Calculated properties

crystal & symmetry & case & method & remark & result \\
\hline
alpha-quartz SiO2 & P3221 & Ga on Si's site next to N on O's site, charge -1, C1 symmetry, local vibrational mode: the only one, mainly a stretch of Si-N, in a phonon gap & PBEsol at r2SCAN's lattice & its lab check passed, but had no case like this & harmonic frequency 966 cm-1 \\
Si(110) covered with hydrogen except at the reacting site & - & band of the Si-H stretch of SiH bonded to Si (one mode per cell) at the reacting site after the step Si2H5* → SiH* + SiH4(g) (at two bonded surface atoms (Si-Si2H5 and Si-H)), 1.3 nm² cell & rev-vdW-DF2 & the product may have lower forms & harmonic vibrational frequency 2012 cm-1 \\